First-principles data

Within RPBE, B on the Si sublattice at the Σ5 (310)[001] symmetric tilt GB of NiSi2 with the fluorite structure (areal solute density 1/0.92 nm⁻²) (remark: not checked against measurements) is found to have an impurity segregation energy at the most favourable site with respect to a substitutional lattice site in bulk NiSi2 (negative = exothermic) of -0.90 eV.